| Crystal | Space group | Case | Functional | Remark | Result |
|---|---|---|---|---|---|
| OH⁻-induced cleavage of the Si-C bond of SiF3-CH2OH in water (cluster model of an as-deposited or plasma-treated low-k film) | - | 3 extra explicit H2O, [etchant] = 1 M, associative alternative to the lowest pathway found | LC-ωPBE-D3(BJ)/SMD//B3LYP-D4 | this method missed its lab check | free energy of activation ΔG_act (25 °C, max. rise from reactants or any prior minimum) 141.2 kJ mol⁻¹ |
| alpha-Al2O3 | #167 | N substituting for O (N_{O}), total magnetic moment 1 μB for q = +4 and 0 μB for q = +3 | r²SCAN | it has rearranged away from the named sites; the same atoms are lower as another defect; an unsure charge correction; one charge would lose its carrier to a band; from an extrapolated curve; such values missed their lab check | energy released on relaxing charge state +4 from the equilibrium geometry of charge state +3 to its own 1.34 eV; Huang–Rhys factor in charge state +4, starting from the geometry of charge state +3 21 |
| non-crystalline In-Ga oxide of metal composition In:Ga = 2:1 | - | In atom (bonded to 5 O and 1 H; to 6 O without the defect; 2.30 Å from the defect) at an O vacancy holding two H (charge +2; as one H on metal and a hydroxyl; the missing O was bonded to 2 In and 2 Ga; nearest metals Ga at 1.9 Å, In at 2.2 Å, In at 2.3 Å, Ga at 3.3 Å and Ga at 3.5 Å) | r²SCAN | not checked against measurements; a learned potential made the glass; without the cell's charged background, about 0.2 eV higher per unit of positive charge; with the core hole its sign may differ | In 1s BE shift (initial state only) vs. mean In BE of the defect-free film 0.51 eV; initial-state In 1s core-level shift (CLS) from the same atom's binding energy in the pristine structure 0.61 eV |
| rutile GeO2 | #136 | Li substituting for Ge (Li_{Ge}) | HSE06 | - | minimum Li–O interatomic distance in charge state -3 1.97 Å; distance of the Li atom from the lattice site, charge -3 0.01 Å |
| amorphous Ta3N5 network | - | reaction Ta-N + HCl → Ta-Cl + H-N of one molecule with one Ta-N bond, single reaction site picked for a low TS: breaking bond 1.89 Å, first shell of attacked Ta 5 N, first shell of leaving N 3 Ta, angles to the bond at leaving atom 93° and 172° | r2SCAN+rVV10 | a learned potential made the glass | theoretical zone-center band gap of the bare supercell before adding the molecule 1.62 eV |
| non-crystalline In-Ga oxide of metal composition In:Ga = 1:2 | - | Ga atom (bonded to 5 O at 1.85 to 2.05 Å), sample 6, generated by quenching, no defect introduced | r2SCAN with semicore states | such values missed their lab check; a learned potential made the glass | nuclear quadrupole coupling constant C_Q of ⁷¹Ga 13.7 MHz |
| praseodymium-doped ZrO2 in the polar Pca2_1 phase, Pr on 12.5% of cation sites with compensating V_O on 3.12% of O sites | - | zero stress, single Zr28Pr4O62 SQS, single domain, axis 1 ∥ long axis, axis 3 ∥ P (fluorite reference) | HSE06 | not checked against measurements; the polar phase is strongly distorted | piezoelectric coefficient d33 0.2 pm/V; piezoelectric coefficient d31 -1.2 pm/V; piezoelectric coefficient d32 -1.4 pm/V; piezoelectric coefficient d15 2.1 pm/V; piezoelectric coefficient d24 10.6 pm/V; d33,f of a substrate-clamped film along the c axis -0.56 pm/V |
| monoclinic HfO2(-111) hydroxylated to 2.3 bridged and 2.3 terminal OH groups/nm² | - | Cu atom (in C5H12CuSi; bonded to 2 C, and to 2 O of the surface) of the adsorbed product of the step O-H* + Cu(hfac)(vtms) → O-Cu(vtms)* + Hhfac (vtms = vinyltrimethylsilane), 0.76 nm⁻² coverage | PBEsol ΔSCF on r2SCAN+rVV10 geometries | its lab check passed, but had no case like this; its calibration, in a metal, may not carry over; the product may have lower forms; less sure for a transition metal in a compound | Cu 2p3/2 binding energy (referenced to the vacuum level of the adsorbate-free surface, calibrated to one measured line) 938.49 eV |
| zinc-blende CdTe | F-43m | Br on Te's site, charge +1, atom: Cd with 3 Te at 2.80 Å and 1 Br at 3.02 Å, 3.0 Å from the defect | r2SCAN ΔSCF | such values missed their lab check, which had only other elements | Cd 3d core-level binding energy shift from the defect-free crystal 0.56 eV; initial-state term of ΔEB(Cd 3d) (defective minus perfect crystal) 0.47 eV; final-state term of the Cd 3d CLS (referenced to the defect-free bulk) 0.09 eV |
| amorphous In-Ga-Zn oxide (In:Ga:Zn = 2:3:1) | - | 24 In atoms, defect-free, quenched sample 3 | LAK on r2SCAN geometries | such values missed their lab check, which had only other elements; a learned potential made the glass | all-site mean magnitude of C_Q (e²qQ/h) for ¹¹⁵In 203 MHz; mean absolute ¹¹⁵In C_Q of the 3 InO5 sites 293 MHz; mean absolute ¹¹⁵In C_Q of the 19 InO6 sites 178 MHz |
| Zr–O bond cleavage in Zr(OH)3-OZr(OH)3 (a cluster model of ZrO2) by OH⁻ in aqueous solution | - | microsolvated by 6 additional H2O, c(etchant) = 1 mol/L, bond hydrolysis | LC-ωPBE-D3(BJ)/SMD//B3LYP-D4 | this method missed its lab check; includes the metal's uptake of water; the metal may hold too few waters; forms with a further bridge, which can be much lower, were left out | complexation free energy at 25 °C (reactant complex minus separated reactants) -125.8 kJ mol⁻¹; relative Gibbs free energy of the Zr–O cleavage TS at 25 °C (separated reactants = 0) -81.5 kJ mol⁻¹; G(product complex) − G(separated reactants) at 25 °C -108.8 kJ mol⁻¹ |
| hydrolytic cleavage of the B–N bond of the B(NH2)2–NHB(NH2)2 cluster (BN model) in aqueous acid with H3O⁺ | - | with 3 extra explicit water molecules and 1 M etchant, via an associative route | PBE0-D3(BJ)/SMD//B3LYP-D4 | this method missed its lab check | Gibbs free energy of the third intermediate (adduct) relative to the separated reactants at 25 °C -69.2 kJ mol⁻¹; free energy ΔG of the fourth reaction intermediate referenced to infinitely separated reactants (adduct, 25 °C) -31.7 kJ mol⁻¹; G_rel of the 5th intermediate (adduct, T = 25 °C, referenced to separated reactants) -49.1 kJ mol⁻¹; ΔG(isolated reactants → TS6) at 25 °C with the B-N bond breaking in TS6 -17.4 kJ mol⁻¹; G(product complex) − G(separated reactants) at 25 °C -48.3 kJ mol⁻¹ |
| the C40 VSi2(0001) / 7 O atoms per nm² / C40 VSi2(0001) junction | - | listed from the bottom up, close-packed rows parallel | r2SCAN + Landauer transport | this method missed its lab check on sharp joins of pure metals; an idealized interface; its magnetic state is unsure; a lower structure may exist | AR_↑ 7.56 fΩ m²; spin-down resistance-area product 6.77 fΩ m² |
| GaMe3 adsorbed on α-cristobalite SiO2(101) with 4.9 Cl per nm² | - | undissociated, 0.61 molecules/nm² | r2SCAN+rVV10 | at best metastable, as a reacted form is lower in r2SCAN+rVV10 | closest-contact distance between adsorbate Ga and surface Cl atoms not bonded to each other 3.01 Å |
| the reaction H2O* → OH* + H* on Ru(0001) precovered with 1.3 hfac per nm² | - | 1.59 nm² cell, hfac: hexafluoroacetylacetonate | harmonic transition-state theory on rev-vdW-DF2 | this method missed its lab check on clean surfaces' barriers; the barrier may be too high, as the path starts above the reactants' lowest state | log10(kf/s⁻¹) at 200 °C 1.3; log10(kf/s⁻¹) at 300 °C 3.5; log10(kf/s⁻¹) at 400 °C 5.0; lg(k_rev/s⁻¹) at 300 °C, site-normalised, unit coverages 1.1 |
| clean Al(111) | - | ordered monolayer of the alcohol C18H38O (R-OH → RO* + ½ H2, R = octadecyl), packing density 4.15 molecules/nm², 2 per supercell | r2SCAN+rVV10 on rev-vdW-DF2 geometries | this kind of calculation missed its lab check; such changes were mostly too negative; a thicker slab binds a little more weakly | coating-induced work function change -0.84 eV |